## ZnTe (F-43m, No. 216), +2.25% shear deformation between [110] and [001]
PBEsol results
strain energy per atom: 1.421 meV per atom
τ_shear: 0.729 GPa

## BaCuSn3 (I4mm), +1% biaxial strain in the (100) plane, other dimensions held
MACE-MPA-0 (machine-learned potential) results
strain energy per atom: 1.711 meV per atom
average in-plane stress (tensile positive): 0.959 GPa

## PbSb2O6-type CaSb2O6, (0001) in-plane biaxial strain of -1.5%
PBEsol results
strain energy per atom: 5.880 meV per atom
average in-plane stress (tensile positive): -4.660 GPa

## BiSbAlS4Br (Cm, No. 8), -2.4% (001) biaxial strain, out-of-plane dimension fixed
LDA results
strain energy per atom: 11.41 meV per atom
average in-plane stress (tensile positive): -3.526 GPa

## 3R-GaSe, +1.5% shear deformation between [11-20] and [1-100]
rVV10 results
strain energy per atom: 0.573 meV per atom
τ_shear: 0.478 GPa

## Cd2Pb4S3Se3 (C2/m, No. 12), under uniaxial strain of +1.5% in the [010] direction
PET-OMat-S (machine-learned potential) results
strain energy per atom: 1.084 meV per atom
uniaxial stress σ (positive in tension): 0.885 GPa

## Ge3Si (R3m, No. 160), (0001) in-plane biaxial strain of -1%
MACE-MPA-0 (machine-learned potential) results
strain energy per atom: 2.443 meV per atom
average in-plane stress (tensile positive): -1.773 GPa

## Cd3MgS4 (P3m1, No. 156), under uniaxial strain of +3% in the [0001] direction
r2SCAN results
strain energy per atom: 4.646 meV per atom
uniaxial stress σ (positive in tension): 2.071 GPa

## AlGaN2 (P4/mmm, No. 123), (100) in-plane biaxial strain of +1%
PET-MAD-S 1.6 (machine-learned potential) results
strain energy per atom: 3.369 meV per atom
average in-plane stress (tensile positive): 6.097 GPa

## YLaRbKTe4 (P2/m, No. 10), +1.6% (001) biaxial strain, out-of-plane dimension fixed
r2SCAN results
strain energy per atom: 4.225 meV per atom
average in-plane stress (tensile positive): 1.058 GPa

## VInO4 (Cmcm, No. 63), (100) in-plane biaxial strain of +1.5%
r2SCAN results
strain energy per atom: 2.246 meV per atom
average in-plane stress (tensile positive): 1.753 GPa

## HfSrO3 (Cmcm, No. 63), (010) in-plane biaxial strain of +1.5%
MACE-MPA-0 (machine-learned potential) results
strain energy per atom: 5.601 meV per atom
average in-plane stress (tensile positive): 4.279 GPa

## AgAlS2 (P3m1), +2.25% shear strain between [0001] and [11-20]
vdW-DF3-opt2 results
strain energy per atom: 0.483 meV per atom
τ_shear: 0.468 GPa

## D019 SnFe3, under uniaxial strain of -0.5% in the [1-100] direction
PET-OMat-S (machine-learned potential) results
strain energy per atom: 0.166 meV per atom
uniaxial stress σ (positive in tension): -0.739 GPa

## In2BP3 (I-4m2, No. 119), (001) in-plane biaxial strain of -2.4%
rev-vdW-DF2 results
strain energy per atom: 9.437 meV per atom
average in-plane stress (tensile positive): -3.109 GPa

## InSiS3 (P-31m), -0.5% biaxial strain in the (0001) plane
vdW-DF3-opt2 results
strain energy per atom: 0.584 meV per atom
average in-plane stress (tensile positive): -0.762 GPa

## Ni5Al3 (Cmmm), -1% biaxial strain in the (100) plane
EAM (force field) results
strain energy per atom: 0.988 meV per atom
average in-plane stress (tensile positive): -1.490 GPa

## SnLa2SrO6 (R-3, No. 148), under uniaxial strain of -3% in the [11-20] direction
PBEsol results
strain energy per atom: 6.326 meV per atom
uniaxial stress σ (positive in tension): -4.228 GPa

## AlGa3PAs3 (R3m, No. 160), (11-20) in-plane biaxial strain of +1.2%
PET-OMAD-S (machine-learned potential) results
strain energy per atom: 2.778 meV per atom
average in-plane stress (tensile positive): 1.660 GPa

## L12 TiAl3 (Pm-3m), +1% uniaxial strain along [110]
PET-OMAD-S (machine-learned potential) results
strain energy per atom: 0.774 meV per atom
uniaxial stress σ (positive in tension): 1.538 GPa

## Ag5Hf (P4/mmm, No. 123), (001) in-plane biaxial strain of +1%
PBEsol results
remark: doubtful
strain energy per atom: 1.111 meV per atom

## GaAlIn2As2Sb2 (Pm, No. 6), (001) in-plane biaxial strain of -1.5%
PET-OMAD-S (machine-learned potential) results
strain energy per atom: 3.952 meV per atom
average in-plane stress (tensile positive): -1.489 GPa

## Ga2SeTe2 (Cc, No. 9), -1.5% (010) biaxial strain, out-of-plane dimension fixed
PBEsol results
strain energy per atom: 2.857 meV per atom
average in-plane stress (tensile positive): -1.100 GPa

## W4S3Se5 (P3m1, No. 156), (0001) in-plane biaxial strain of -1.2%
GFN1-xTB (tight binding) results
remark: doubtful: it relaxed to a cell whose proportions differ from the given one's by over 8%
strain energy per atom: 3.566 meV per atom
average in-plane stress (tensile positive): -2.703 GPa